Computed values

cubic titanium disulfide (Fd-3m, #227), Ir_Ti center, 1 in 16 by PET-OMat-S+D3(BJ) (machine-learned potential) => ΔE_sub 3.00 eV
ordered V3Sn0.25Ge0.75 (Pmmm, #47), As_Ge center (site 2 of 2), 1 in 6 by PBEsol => ΔE_sub -0.50 eV
ordered InAs0.4Sb0.6 (Cm, #8), Sn_Sb center (site 2 of 3), 1 in 9 by vdW-DF2 (remark: doubtful: it includes the strain energy of another functional's geometry) => ΔE_sub 0.76 eV
α-tin monoxide, P_Sn center, 1 in 16 by r²SCAN+rVV10 => ΔE_sub 1.30 eV
zinc-blende cadmium sulfide, C_S center, 1 in 16 by SevenNet-l3i5 (machine-learned potential) => ΔE_sub 5.26 eV
Sc2CuSe (P2_1/m, #11), Te_Se center, 1 in 8 by PBEsol (remark: doubtful: it relaxed to a cell whose proportions differ from the given one's by over 8%) => ΔE_sub 1.41 eV
Hf5Si4 (P41212), Ti substituting for Hf (6-fold site), 1 in 20 by PET-MAD-S 1.6 (machine-learned potential) => ΔE_sub -0.13 eV
BaZrAs2O8 (P-3), Si substituting for As, 1 in 6 by PBEsol => ΔE_sub -2.53 eV
MoSi2-type Ti2Pd, Pt_Pd center, 1 in 9 by r²SCAN => ΔE_sub -0.97 eV
Ti3Mo3Ru7 (R3m, #160), W_Mo center (next to 4 Mo and 12 Ru), 1 in 12 by r²SCAN => ΔE_sub 0.09 eV
D0c Pt3Al, Pd_Al center, 1 in 8 by PBEsol => ΔE_sub 3.34 eV
TiHfCN (Pmm2, #25), Sn_Ti center (next to 2 C and 4 N), 1 in 8 by HSE06 => ΔE_sub 5.98 eV
Cr2Ir (Fd-3m, #227), Cu_Cr center, 1 in 16 by PBEsol => ΔE_sub 1.11 eV
BaCu2InS4 (I-42m, #121), Al_In center, 1 in 4 by r²SCAN => ΔE_sub -1.35 eV
Nb (Im-3m), Cr substituting for Nb, 1 in 32 by BEEF-vdW => ΔE_sub 0.40 eV
Zr4NbC4 (I4/m, #87), Hf_Zr center, 1 in 16 by r²SCAN => ΔE_sub -0.08 eV
tavorite-type LiCoSO4F, Fe_Co center (site 1 of 2), 1 in 4 by r²SCAN => ΔE_sub -0.36 eV
Hf2Nb2In (I4/mmm, #139), Sn_In center, 1 in 5 by MS-PBEl (remark: doubtful: it includes the strain energy of another functional's geometry) => ΔE_sub -0.37 eV
In2GaP2As (Cm, #8), Cd_In center (next to 1 As and 3 P), 1 in 12 by LDA (remark: doubtful: it includes the strain energy of another functional's geometry) => ΔE_sub 0.90 eV
ZnGaAsS (R3m, #160), Ge_Ga center, 1 in 13 by r²SCAN+D3(BJ)-ATM+SOC (remark: doubtful: it includes the strain energy of another functional's geometry) => ΔE_sub 1.96 eV
α-PbO2-type germanium dioxide (Pbcn, #60), Se_O center, 1 in 16 by MACE-MPA-0 (machine-learned potential) => ΔE_sub 5.97 eV
HfCoNiSi3 (R3m, #160), Pt_Ni center, 1 in 4 by AM05 (remark: doubtful: it includes the strain energy of another functional's geometry) => ΔE_sub -0.60 eV
Zr2NiGe2 (C2/m, #12), Cu_Ni center, 1 in 6 by LDA (remark: doubtful: it includes the strain energy of another functional's geometry) => ΔE_sub 0.59 eV
Mg2IrCuO6 (R3, #146), Ni_Cu center, 1 in 4 by r²SCAN+rVV10 (remark: doubtful: the cells may be in different spin or electronic states, so their differences needn't come from the stated change) => ΔE_sub -2.07 eV
ordered Mg0.5Cd0.25Zn0.25S (I-42m, #121), Bi_Cd center, 1 in 4 by PBEsol => ΔE_sub 2.53 eV
WAl12 (Im-3), Zr substituting for Al, 1 in 24 by BEEF-vdW => ΔE_sub 0.00 eV
L12 TiPt3, Zr_Ti center, 1 in 8 by PBEsol => ΔE_sub -0.57 eV
ordered Sc2In0.5Ga0.5N (P-6m2, #187), Se_N center, 1 in 8 by r²SCAN => ΔE_sub 2.27 eV
AgNCO (P2_1/m, #11), Ge_N center, 1 in 8 by PET-OMat-S+D3(BJ) (machine-learned potential) => ΔE_sub 2.39 eV
Pd4Cu (I4/mmm, #139), Ag_Cu center, 1 in 5 by PBEsol => ΔE_sub 0.43 eV
La5Sn2O12 (C2/m, #12), As_Sn center, 1 in 4 by PET-MAD-S 1.6 (machine-learned potential) => ΔE_sub -0.20 eV
Ba3Au2Zn2P4 (P-3m1, #164), Hg_Zn center, 1 in 8 by PBEsol => ΔE_sub 0.46 eV